Calculated properties

ScY3Mg2 (P4/mmm), neutral scandium antisite on the magnesium site, 54 atoms per supercell | r2SCAN (remark: doubtful: the result may have an error that comes from the set-up or the analysis) | average displacement of first-nearest-neighbor atoms away from the defect site -0.021 angstrom
RuMoGe, (11-20) slab, thickness t ≈ 8 Å (ordered-cell indices), W substitution at the outermost Ru sites | PBEsol | DOS within ~0.2 eV of EF 0.671 states/eV per atom
Nb8Fe (Fmmm) | r²SCAN+rVV10 | cell volume per atom 17 Å³ per atom
(100) Bi4Ni surface (P4/nbm), d_slab = 13.0 Å | HSE06 (remark: doubtful) | DOS within ~0.2 eV of EF 0.441 states/eV per atom
(100) PdMnYSi2 surface (I-4m2), d_slab = 4.0 Å | PBEsol | magnetization M 0.7 μB/atom
Cu4PdSc (F-43m) | MS2 | DOS within ~0.4 eV of EF 0.535 states/eV per atom
NaZnP (P63/mmc), neutral Zn-on-Na antisite, 24-atom cell, from the pure elements | PBEsol | formation enthalpy 2.2 eV
(11-20) ZnMg5 surface (P-6m2), d_slab = 6.3 Å | r²SCAN+D3(BJ) | DOS within ~0.2 eV of EF 0.449 states/eV per atom
SrAg5In (I-4m2), (100) surface, 3.6 Å film | r2SCAN (remark: doubtful) | DOS within ~0.2 eV of EF 0.442 states/eV per atom
CaMg3Ti4O12 (Pm) | BEEF-vdW | cell volume per atom 11 Å³ per atom
Ag7Sn (Fm-3m), neutral C interstitial, 32-atom cell | LDA | DOS within ~0.4 eV of EF 0.280 states/eV per atom
(110) In2PdZr surface (P4/mmm), d_slab = 6.8 Å | HISS (remark: doubtful) | DOS within ~0.2 eV of EF 0.534 states/eV per atom